First-principles data

Formula	Space group	Method	Result
lanthanum copper gallium oxide (La15Cu16GaO48)	Cm	r2SCAN+U	density 7.08 g/cm^3; decomposition energy (negative if stable) 44 meV atom⁻¹
gold hafnium oxide (Au4Hf3O8)	R-3m	r²SCAN	density 10.66 g/cm^3; decomposition energy (negative if stable) 204 meV atom⁻¹; cohesive energy 5.81 eV per atom